Calculated properties

| Compound | Symmetry | Case | Method | Remark | A_iso(³³S) [MHz] | Anisotropic ³³S hyperfine parameter b (A∥ = a + 2b) [MHz] |
|---|---|---|---|---|---|---|
| cubic carbon (C) | Fd-3m | substitutional O atom neighboring a substitutional S atom, charge +1, spin 1/2, about Cs symmetry, nucleus: S with 3 C at 1.68 to 1.72 Å, part of the defect, 2.71 Å from the atom with the most spin | PBEsol on HSE06 geometries | the isotropic part lacks core polarization | 32.8 | 2.20 |
| ordered Hf0.5Zr0.5O2 | Pc | S on the O site, polar orthorhombic phase, Hf and Zr in alternate (001) planes, charge +1, spin 1/2, on the O site with 2 Hf and 1 Zr at a mean 2.11 Å, about C1 symmetry, nucleus: S with 2 Hf at 2.37 to 2.47 Å, 1 Zr at 2.50 Å and 2 O at 2.60 to 2.65 Å, part of the defect and with the most spin | r²SCAN on HSE06 geometries | this charge is never the stable one; the isotropic part lacks core polarization | 52.6 | 64.7 |
| low quartz (silicon dioxide) | - | S on the O site neighboring an O interstitial, charge +1, spin 1/2, about C1 symmetry, nucleus: S with 1 O at 1.57 Å and 1 Si at 2.17 Å, part of the defect and with the most spin | DD-PBE0 on HSE06 geometries | the isotropic part lacks core polarization | 28.5 | 79.5 |
| monoclinic hafnia | P2_1/c | S on the O site neighboring Sr on the Hf site, charge -1, spin 1/2, on the O site with 3 Hf at a mean 2.08 Å, about C1 symmetry, nucleus: S with 2 O at 2.33 to 2.56 Å, 3 Hf at 2.44 to 2.73 Å and 1 Sr at 2.92 Å, part of the defect and with the most spin | HSE06 | this charge is never the stable one; the isotropic part lacks core polarization | 30.9 | 61.6 |
| aluminum nitride (AlN) | - | S on the N site neighboring a vacant N site, charge -1, spin 1/2, about C1 symmetry, nucleus: S with 4 Al at 2.21 to 2.33 Å, part of the defect, 3.46 Å from the atom with the most spin | DD-PBE0 on HSE06 geometries | the isotropic part lacks core polarization | 2.75 | 0.15 |